The (101) surface plane of CuAl2-type dichromium boride (thickness t = 9.8 Å) was studied in GGA-PBEsol, where its γ_surf equals 3.87 J/m2.

The neutral point defect Liᵢ in CsMnCrF₆ [P312] (27-atom supercell, elemental reference states) was studied in r²SCAN, where its defect formation enthalpy ΔHf equals -1.17 eV.

Within r²SCAN, the (001) surface plane of RhPt₈Pd₂ [C2/m] (thickness t = 17.8 Å) is found to have an electronic density of states near the Fermi level (within about 0.2 eV) of 1.717 states/eV per atom.

The (100) surface plane of Rb₂AsOF₅ [I4mm] (thickness t = 8.9 Å) was studied in HSE, where its γ_surf equals 0.15 J/m2.

Within r²SCAN, TaTi2Si3 [P2/m] is found to have an electronic density of states near the Fermi level (within about 0.2 eV) of 0.545 states/eV per atom.

Within r²SCAN, the point defect Hf_Ti in Ti₂NbTa₂C₅ [R-3m] (1 of 8 replaced) is found to have a substitution energy of 0.01 eV.

Within r2SCAN+D3(BJ), a neutral Pt vacancy (next to 6 Se) in TiPt2SSe5 [P3m1] (36-atom cell) is found to have an electronic density of states near the Fermi level (within about 0.4 eV) of 0.260 states/eV per atom.

A vanadium-on-Hf substitution (site 1 of 2) in ordered Hf₀.₅Ti₀.₅S₁.₅Se₀.₅ [P-1] (1 of 4 replaced) was studied in r2SCAN+D3(BJ) (remark: doubtful: the moment doesn't fit the electron count, so bands are partly filled on this k-mesh), where its calculated E_LUMO − E_HOMO equals 0.000 eV.